{"formula": "a-Al₂O₃ with F coverage of 7.2 nm⁻²", "case": "surface Al atom (bonded to 2 F and 2 O, and to F of the adsorbate; 1.0 Å below the adsorbate-free surface's top heavy atom) beside reacted F2 (split into 2 × F (on Al)), coverage = 0.90/nm2", "xc": "PBEsol ΔSCF on r²SCAN+rVV10 geometries", "remark": "its lab check passed, but had no case like this; one small patch, and a learned potential made the glass; the surface is metastable, as it has a lower form; other products may be lower", "Al 2p3/2 relative binding energy (substrate line set to zero) [eV]": 0.29}